Task: estimate the TASK result for V_As near the Al2O3/InAs(001) interface (In-terminated InAs) (2.0 Å deep in InAs, measured from interface 1 (upper cation-terminated (001) face of InAs against Al2O3), 4 In neighbours) (remark: one site in one model; one charge is only metastable; includes a wider rearrangement of the stack; the defect moves or rebonds away from this site; a charge may be bound only by the small cell; the same calculation in HSE06 missed its lab check).
Answer: transition level above valence band of InAs (0/-1) 0.77 eV